Simulation summary

Q: What does AM05 give for Nb2Co2CuAg (Pmma)?
A: The near-Fermi-level density of states (DOS, window half-width ≈ 0.4 eV) is 1.319 states/eV per atom, the spin polarisation near the Fermi level is -2.75 % and the largest atomic spin magnetic moment is 0.417 μ_B.

Task: estimate the PBEsol+U result for CaTi2O4 (Cmcm) (uniaxial [010] strain of -0.8%).
Answer: near-Fermi-level density of states (DOS, window half-width ≈ 0.4 eV) 0.360 states/eV per atom

Q: What does PBEsol give for RuCo2NiSi8 (Pmmm) (-0.75% biaxial strain in the (001) plane)?
A: The near-Fermi-level density of states (DOS, window half-width ≈ 0.4 eV) is 0.347 states/eV per atom and the ⟨σ∥⟩ (tension positive) is -2.128 GPa.

Q: What does LDA give for Al3B5As8 (Pm)?
A: The near-Fermi-level density of states (DOS, window half-width ≈ 0.4 eV) is 0.235 states/eV per atom.